[DFT-LDA] HfSn3S8 (No. 164), freestanding sheet, 1-layer-thick film: conduction band minimum below the vacuum level = 6.1 eV
[r2SCAN meta-GGA] NbW2MoSi8 (No. 65), Ga on the Si site (GaSi) (next to 3 Nb, 5 Si and 2 W), doped with 3.12% gallium (remark: doubtful: the average over energy may be far from the value at the Fermi level itself, and can even change the other way): near-Fermi-level density of states (DOS, window half-width ≈ 0.4 eV) = 0.236 states/eV per atom